DFT results

* short-circuited metal-insulator-metal stack (metal: Pt(111), insulator: wurtzite Al₀.₆₇Sc₀.₃₃N(0001)), 8 cation planes thick, ordered alloy with zigzag chains of the rarer cation, fcc Pt strained to fit the film, abrupt single-domain model, with Mo in place of the metal of the electrode's first plane at its top interface, polarized away from the top interface, planes counted from the interface that the polarization points away from: r²SCAN+rVV10 (remark: not checked against measurements; an electrode reconstructed) out-of-plane polar cation-anion offset in cation plane 1 0.60 Å, out-of-plane polar cation-anion offset in cation plane 2 0.53 Å, out-of-plane polar cation-anion offset in cation plane 3 0.54 Å, out-of-plane polar cation-anion offset in cation plane 4 0.55 Å, out-of-plane polar cation-anion offset in cation plane 5 0.55 Å, out-of-plane polar cation-anion offset in cation plane 6 0.54 Å
* short-circuited metal-insulator-metal stack (metal: Mo(110), insulator: wurtzite ZnO(0001)), 8 cation planes thick, bcc Mo strained to fit the film, single domain, planes counted from the interface that the polarization points away from: r²SCAN+rVV10 (remark: not checked against measurements; an interface reacted) out-of-plane polar cation-anion offset in cation plane 1 0.97 Å, out-of-plane polar cation-anion offset in cation plane 2 0.65 Å, out-of-plane polar cation-anion offset in cation plane 3 0.64 Å, out-of-plane polar cation-anion offset in cation plane 4 0.63 Å, out-of-plane polar cation-anion offset in cation plane 5 0.63 Å, out-of-plane polar cation-anion offset in cation plane 6 0.62 Å
* a shorted capacitor of polar (Pca21) Hf0.5Zr0.5O2 (111) between Ru(0001) electrodes, 6 cation planes thick, ordered alloy, hcp Ru strained to fit the film, abrupt single-domain model, polarization counted from cubic fluorite, with Mo in place of the metal of the electrode's first plane at its top interface, polarized toward the top interface, planes counted from the interface that the polarization points away from: r²SCAN+rVV10 (remark: not checked against measurements) out-of-plane polar cation-anion offset in cation plane 1 0.13 Å, out-of-plane polar cation-anion offset in cation plane 2 0.15 Å, out-of-plane polar cation-anion offset in cation plane 3 0.15 Å, out-of-plane polar cation-anion offset in cation plane 4 0.15 Å, out-of-plane polar cation-anion offset in cation plane 5 0.14 Å, out-of-plane polar cation-anion offset in cation plane 6 0.10 Å
* Pca2_1 Hf₀.₅Zr₀.₅O₂(111) ferroelectric capacitor with Pt(111) electrodes under short-circuit boundary conditions, 6 cation planes thick, ordered alloy, fcc Pt strained to fit the film, abrupt single-domain model, polarization counted from cubic fluorite, polarized from bottom to top, with one O vacancy just under cation plane 6 from the bottom (by its place in the cubic fluorite), on a site that is threefold in the bulk, one per 45 Å², neutral cell, planes counted from the interface that the polarization points away from: r²SCAN+rVV10 (remark: not checked against measurements; an electrode reconstructed; the vacancy moved to another sort of site, and these values are for that one) out-of-plane polar cation-anion offset in cation plane 1 0.12 Å, out-of-plane polar cation-anion offset in cation plane 2 0.16 Å, out-of-plane polar cation-anion offset in cation plane 3 0.16 Å, out-of-plane polar cation-anion offset in cation plane 4 0.16 Å, out-of-plane polar cation-anion offset in cation plane 5 0.16 Å, out-of-plane polar cation-anion offset in cation plane 6 0.23 Å
* metal–ferroelectric–metal stack (P4mm KNbO₃ (001) film, IrAl (001) electrodes with Ir termination, short-circuited), 16 cation planes thick, ending in NbO2 below and KO above, CsCl-type IrAl strained to fit the film, abrupt single-domain model, polarized toward the top interface, reached by spontaneous reversal from the opposite polarity, planes counted from the interface that the polarization points away from: r²SCAN+rVV10 (remark: not checked against measurements; the electrode is strained by up to 6.1%) out-of-plane polar cation-anion offset in cation plane 1 0.02 Å, out-of-plane polar cation-anion offset in cation plane 2 0.13 Å, out-of-plane polar cation-anion offset in cation plane 3 0.14 Å, out-of-plane polar cation-anion offset in cation plane 4 0.09 Å, out-of-plane polar cation-anion offset in cation plane 5 0.14 Å, out-of-plane polar cation-anion offset in cation plane 6 0.09 Å
* (0001)-oriented wurtzite-type Al₀.₈₆Sc₀.₁₄N between Co(0001) electrodes at zero bias, 8 cation planes thick, ordered alloy with zigzag chains of the rarer cation, hcp Co strained to fit the film, abrupt single-domain model, planes counted from the interface that the polarization points away from: r²SCAN+rVV10 (remark: not checked against measurements; an electrode reconstructed) out-of-plane polar cation-anion offset in cation plane 1 0.55 Å, out-of-plane polar cation-anion offset in cation plane 2 0.55 Å, out-of-plane polar cation-anion offset in cation plane 3 0.56 Å, out-of-plane polar cation-anion offset in cation plane 4 0.56 Å, out-of-plane polar cation-anion offset in cation plane 5 0.56 Å, out-of-plane polar cation-anion offset in cation plane 6 0.56 Å
* tetragonal (P4mm) BaTiO₃(001) sandwiched between short-circuited Pt(001) electrodes, 17 cation planes thick, ending in BaO, fcc Pt strained to fit the film, abrupt single-domain model, with Pb in place of all the outermost cations at its top interface, polarized toward the top interface, planes counted from the interface that the polarization points away from: r²SCAN+rVV10 (remark: not checked against measurements) out-of-plane polar cation-anion offset in cation plane 1 0.30 Å, out-of-plane polar cation-anion offset in cation plane 2 0.10 Å, out-of-plane polar cation-anion offset in cation plane 3 0.13 Å, out-of-plane polar cation-anion offset in cation plane 4 0.13 Å, out-of-plane polar cation-anion offset in cation plane 5 0.12 Å, out-of-plane polar cation-anion offset in cation plane 6 0.14 Å
* short-circuited metal-insulator-metal stack (metal: Mo(110), insulator: wurtzite Al₀.₆₇Sc₀.₃₃N(0001)), 8 cation planes thick, ordered alloy with zigzag chains of the rarer cation, bcc Mo strained to fit the film, abrupt single-domain model, with Ru in place of the metal of the electrode's first plane at its top interface, polarized away from the top interface, planes counted from the interface that the polarization points away from: r²SCAN+rVV10 (remark: not checked against measurements; an electrode reconstructed) out-of-plane polar cation-anion offset in cation plane 1 0.49 Å, out-of-plane polar cation-anion offset in cation plane 2 0.49 Å, out-of-plane polar cation-anion offset in cation plane 3 0.50 Å, out-of-plane polar cation-anion offset in cation plane 4 0.50 Å, out-of-plane polar cation-anion offset in cation plane 5 0.50 Å, out-of-plane polar cation-anion offset in cation plane 6 0.50 Å
* shorted capacitor of wurtzite Al0.67Sc0.33N (0001) on Pt(111) and under Nb-ended NbN(111), 8 cation planes thick, ordered alloy with zigzag chains of the rarer cation, fcc Pt and rock-salt NbN strained to fit the film, abrupt single-domain model, polarized toward the top interface, planes counted from the interface that the polarization points away from: r²SCAN+rVV10 (remark: not checked against measurements; the top electrode is strained by up to 5.0%) out-of-plane polar cation-anion offset in cation plane 1 0.38 Å, out-of-plane polar cation-anion offset in cation plane 2 0.45 Å, out-of-plane polar cation-anion offset in cation plane 3 0.45 Å, out-of-plane polar cation-anion offset in cation plane 4 0.44 Å, out-of-plane polar cation-anion offset in cation plane 5 0.44 Å, out-of-plane polar cation-anion offset in cation plane 6 0.45 Å
* tetragonal (P4mm) BaTiO₃(001) sandwiched between short-circuited V(001) electrodes, 17 cation planes thick, ending in BaO, bcc V strained to fit the film, started as one domain, polarity named as it started, planes counted from the interface that the polarization points away from: r²SCAN+rVV10 (remark: not checked against measurements; the electrode is strained by up to 5.9%; the film split into two opposed domains, so its polarization and field are only means) out-of-plane polar cation-anion offset in cation plane 1 0.51 Å, out-of-plane polar cation-anion offset in cation plane 2 0.22 Å, out-of-plane polar cation-anion offset in cation plane 3 0.18 Å, out-of-plane polar cation-anion offset in cation plane 4 0.17 Å, out-of-plane polar cation-anion offset in cation plane 5 0.13 Å, out-of-plane polar cation-anion offset in cation plane 6 0.13 Å
* a shorted capacitor of tetragonal (P4mm) PbZr0.5Ti0.5O3 (001) between Pt(001) electrodes, 16 cation planes thick, ending in (Zr,Ti)O2 below and PbO above, ordered alloy, fcc Pt strained to fit the film, abrupt single-domain model, polarized away from the top interface, planes counted from the interface that the polarization points away from: r²SCAN+rVV10 (remark: not checked against measurements) out-of-plane polar cation-anion offset in cation plane 1 0.48 Å, out-of-plane polar cation-anion offset in cation plane 2 0.30 Å, out-of-plane polar cation-anion offset in cation plane 3 0.42 Å, out-of-plane polar cation-anion offset in cation plane 4 0.32 Å, out-of-plane polar cation-anion offset in cation plane 5 0.43 Å, out-of-plane polar cation-anion offset in cation plane 6 0.32 Å